Computed values

formula  space group  system  theory  remark  result
monoclinic PtTa<sub>2</sub>Te<sub>3</sub>Se<sub>3</sub>  Cm  -  r2SCAN meta-GGA  -  density of states N(E) averaged over approximately E<sub>F</sub> ± 0.4 eV 0.216 states/eV per atom
rhombohedral Nb<sub>2</sub>Zn<sub>3</sub>Ga  R-3m  -  DFT (PBEsol)  -  density of states N(E) averaged over approximately E<sub>F</sub> ± 0.4 eV 0.450 states/eV per atom
cubic La<sub>4</sub>Ge<sub>3</sub>  I-43d  -  DFT (PBEsol)  doubtful  density of states N(E) averaged over approximately E<sub>F</sub> ± 0.4 eV 0.598 states/eV per atom
orthorhombic Zr<sub>2</sub>AuHg  Fmmm  -  r2SCAN meta-GGA  -  density of states N(E) averaged over approximately E<sub>F</sub> ± 0.4 eV 0.935 states/eV per atom
AgCu8  C2/m  -  DFT (PBEsol)  -  density of states N(E) averaged over approximately E<sub>F</sub> ± 0.4 eV 0.297 states/eV per atom
triclinic NbW<sub>3</sub>Se<sub>5</sub>Te<sub>3</sub>  P1  substitutional Br impurity at the Se site (Br<sub>Se</sub>) (site 5 of 5), site fraction 1/10  r2SCAN meta-GGA  -  density of states N(E) averaged over approximately E<sub>F</sub> ± 0.4 eV 0.317 states/eV per atom
monoclinic WNbCr<sub>2</sub>C<sub>3</sub>  Cm  -  HSEsol  -  density of states N(E) averaged over approximately E<sub>F</sub> ± 0.4 eV 0.312 states/eV per atom; spin polarisation in the vicinity of the Fermi level -9.74 %; largest on-site spin moment 2.317 μ_B
monoclinic Zr<sub>2</sub>Ru<sub>3</sub>NiSiGe<sub>2</sub>  Pm  -  LAK  -  density of states N(E) averaged over approximately E<sub>F</sub> ± 0.4 eV 0.574 states/eV per atom
tetragonal Sr<sub>2</sub>SnGe<sub>2</sub>  P4/mbm  neutral Sn vacancy defect (Vac<sub>Sn</sub>), 30-site supercell  HSE06 hybrid DFT  -  density of states N(E) averaged over approximately E<sub>F</sub> ± 0.4 eV 0.413 states/eV per atom
MnFeCo2Ni4  P4mm  -  r2SCAN meta-GGA  -  density of states N(E) averaged over approximately E<sub>F</sub> ± 0.4 eV 0.715 states/eV per atom; spin polarisation in the vicinity of the Fermi level -54.57 %; largest on-site spin moment 3.564 μ_B
tetragonal TaNb<sub>2</sub>Rh<sub>3</sub>  P4/mmm  substitutional vanadium impurity at the Ta site, site fraction 1/4  HSEsol  -  density of states N(E) averaged over approximately E<sub>F</sub> ± 0.4 eV 0.650 states/eV per atom
La6In2GaGe  F222  -  LDA (VWN)  -  density of states N(E) averaged over approximately E<sub>F</sub> ± 0.4 eV 0.961 states/eV per atom
tetragonal Y<sub>2</sub>PdIn<sub>8</sub>  P4/mmm  -  r²SCAN+SOC  -  density of states N(E) averaged over approximately E<sub>F</sub> ± 0.4 eV 0.343 states/eV per atom
cubic PtZn<sub>7</sub>  Fm-3m  substitutional Ga impurity at the Pt site (Ga<sub>Pt</sub>), site fraction 1/4  GAM  -  density of states N(E) averaged over approximately E<sub>F</sub> ± 0.4 eV 0.321 states/eV per atom
RbCuTe3  C2/c  Cd substituting for Cu, 1 in 6  r2SCAN meta-GGA  -  density of states N(E) averaged over approximately E<sub>F</sub> ± 0.4 eV 0.338 states/eV per atom
cubic RuCoGaGe  F-43m  substitutional Sn impurity at the Ga site (Sn<sub>Ga</sub>), site fraction 1/8  DFT (PBEsol)  -  density of states N(E) averaged over approximately E<sub>F</sub> ± 0.4 eV 0.535 states/eV per atom
tetragonal Ba<sub>2</sub>Au<sub>3</sub>Ga<sub>4</sub>Ge  P-4m2  neutral Ge antisite on the Au site (Ge<sub>Au</sub>) (4-fold site), 30-site supercell  HSE06 hybrid DFT  -  density of states N(E) averaged over approximately E<sub>F</sub> ± 0.4 eV 0.393 states/eV per atom
monoclinic PtSTe  Pm  substitutional Bi impurity at the Te site (Bi<sub>Te</sub>) (site 1 of 4), site fraction 1/8  r²SCAN+D3(BJ)  -  density of states N(E) averaged over approximately E<sub>F</sub> ± 0.4 eV 0.236 states/eV per atom
tetragonal RhAl<sub>3</sub>  P4<sub>2</sub>/mnm  substitutional Ge impurity at the Al site (Ge<sub>Al</sub>) (2-fold site), site fraction 1/24  DFT (PBEsol)  -  density of states N(E) averaged over approximately E<sub>F</sub> ± 0.4 eV 0.237 states/eV per atom
cubic Ir<sub>7</sub>Al  Fm-3m  -  optPBE-vdW  -  density of states N(E) averaged over approximately E<sub>F</sub> ± 0.4 eV 0.859 states/eV per atom
tetragonal LaRhGa<sub>3</sub>  I4mm  neutral Ga antisite on the Rh site (Ga<sub>Rh</sub>), 25-site supercell  HSE06 hybrid DFT  -  density of states N(E) averaged over approximately E<sub>F</sub> ± 0.4 eV 0.399 states/eV per atom
TiNbO4  Cm  N substituting for O (site 7 of 9), 8.33% N  r2SCAN meta-GGA  doubtful: the result may have an error that comes from the set-up or the analysis  density of states N(E) averaged over approximately E<sub>F</sub> ± 0.4 eV 0.487 states/eV per atom
trigonal AuCu<sub>5</sub>Sn<sub>3</sub>Bi<sub>3</sub>  P3m1  neutral Au antisite on the Sn site (Au<sub>Sn</sub>) (site 2 of 3), 36-site supercell  r2SCAN meta-GGA  -  density of states N(E) averaged over approximately E<sub>F</sub> ± 0.4 eV 0.365 states/eV per atom
orthorhombic distrontium cuprate  Immm  substitutional vanadium impurity at the Sr site, site fraction 1/10  r2SCAN meta-GGA  doubtful: the cells may be in different spin or electronic states, so their differences needn't come from the stated change  density of states N(E) averaged over approximately E<sub>F</sub> ± 0.4 eV 0.110 states/eV per atom
tetragonal SrGa<sub>3</sub>Al<sub>4</sub>  P4/mmm  substitutional Sn impurity at the Al site (Sn<sub>Al</sub>), site fraction 1/16  r2SCAN meta-GGA  -  density of states N(E) averaged over approximately E<sub>F</sub> ± 0.4 eV 0.255 states/eV per atom
hexagonal Zr<sub>6</sub>CoIn<sub>2</sub>  P-62m  substitutional Mg impurity at the In site (Mg<sub>In</sub>), 25% Mg substitution  r²SCAN+rVV10  -  density of states N(E) averaged over approximately E<sub>F</sub> ± 0.4 eV 1.066 states/eV per atom
tetragonal WCr<sub>3</sub>  P4/mmm  neutral Cr vacancy defect (Vac<sub>Cr</sub>) (next to 8 Cr), 32-site supercell  r2SCAN meta-GGA  doubtful  density of states N(E) averaged over approximately E<sub>F</sub> ± 0.4 eV 0.391 states/eV per atom; spin polarisation in the vicinity of the Fermi level -36.86 %; total magnetization of the cell 4.993 μ_B; largest on-site spin moment 2.704 μ_B
tetragonal dititanium carbide  I4<sub>1</sub>/amd  substitutional Zn impurity at the Ti site (Zn<sub>Ti</sub>), site fraction 1/16  r2SCAN meta-GGA  -  density of states N(E) averaged over approximately E<sub>F</sub> ± 0.4 eV 0.570 states/eV per atom
C15 ScIr<sub>2</sub>  Fd-3m  -  DFT-LDA  -  density of states N(E) averaged over approximately E<sub>F</sub> ± 0.4 eV 0.805 states/eV per atom
tetragonal Sc<sub>4</sub>FeCo<sub>3</sub>  I4/mmm  substitutional Ga impurity at the Co site (Ga<sub>Co</sub>) (site 1 of 2), site fraction 1/12  AM05  -  density of states N(E) averaged over approximately E<sub>F</sub> ± 0.4 eV 0.802 states/eV per atom
orthorhombic Ti<sub>3</sub>GaC  Cmmm  neutral Ga self-interstitial (Ga<sub>i</sub>), 30-site supercell  HSE06 hybrid DFT  doubtful: the average over energy may be far from the value at the Fermi level itself, and can even change the other way  density of states N(E) averaged over approximately E<sub>F</sub> ± 0.4 eV 0.424 states/eV per atom
CdSnAsSb  R3m  In substituting for Cd, 1 in 7  DFT-LDA  -  density of states N(E) averaged over approximately E<sub>F</sub> ± 0.4 eV 0.152 states/eV per atom